First-principles data

According to HSE06 hybrid DFT, In$_3$AlSbP$_3$ (Pmm2, orthorhombic) (on the lattice of In3AlAsP3) has a calculated lowest direct bandgap of 1.413 eV.